{"compound": "Ba4Cu2Sc2O9", "space_group": "Fmmm", "method": "r2SCAN+U", "magnetic moment per atom [μB per atom]": 0.0}